Simulation summary

DFT-r2SCAN run on monoclinic As₄GeRh₁₀ in #12, cobalt atom occupying a rhodium lattice site (CoRh) (site 4 of 5), 1 in every 30 substituted finished: DOS within ~0.4 eV of EF = 0.444 states/eV per atom
DFT-PBEsol run on Ba2Au4GaGe3 in P-4m2, neutral Ba vacancy, 30-atom cell (remark: doubtful: the average over energy may be far from the value at the Fermi level itself, and can even change the other way) finished: DOS within ~0.4 eV of EF = 0.491 states/eV per atom
DFT-HSE06 run on tetragonal GeNi₅Si in #123, gallium atom occupying a germanium lattice site (GaGe), 1 in every 4 substituted finished: DOS within ~0.4 eV of EF = 0.266 states/eV per atom
DFT (LDA) run on triclinic CrS₆Sb₂ in #2 finished: DOS within ~0.4 eV of EF = 0.383 states/eV per atom, largest on-site spin moment = 2.461 μ_B
DFT-PBEsol run on tetragonal AgAlCuTi in #99, neutral copper-on-titanium antisite (CuTi), 32-site supercell finished: DOS within ~0.4 eV of EF = 0.590 states/eV per atom
DFT-PBEsol run on tetragonal Ag₁₅In₄Sb in #123, neutral indium vacancy (VIn) (site 2 of 2), 40-site supercell finished: DOS within ~0.4 eV of EF = 0.295 states/eV per atom
r²SCAN-L run on AlB2-type B₂Sc, lead atom occupying a scandium lattice site (PbSc), x_Pb = 4.17% finished: DOS within ~0.4 eV of EF = 0.284 states/eV per atom
mBEEF run on A15 Mo₃Pt in #223, bismuth atom occupying a platinum lattice site (BiPt), 1 in every 8 substituted finished: DOS within ~0.4 eV of EF = 0.936 states/eV per atom
DFT-r2SCAN run on triclinic As₃Sb₂TeY₆ in #2, tungsten atom occupying an antimony lattice site (WSb), 1 in every 6 substituted finished: DOS within ~0.4 eV of EF = 0.251 states/eV per atom
r²SCAN+D3(BJ) run on trigonal Mg₆Sr₂Zn₃ in #157, neutral strontium vacancy (VSr), 33-site supercell finished: DOS within ~0.4 eV of EF = 0.579 states/eV per atom
DFT-PBEsol run on tetragonal HfIr₃Y₂ in #123, platinum atom occupying an iridium lattice site (PtIr) (12-fold site), 1 in every 27 substituted (remark: doubtful) finished: DOS within ~0.4 eV of EF = 0.472 states/eV per atom
WC run on tetragonal Ag₂AsMgS₄ in #82 finished: DOS within ~0.4 eV of EF = 0.307 states/eV per atom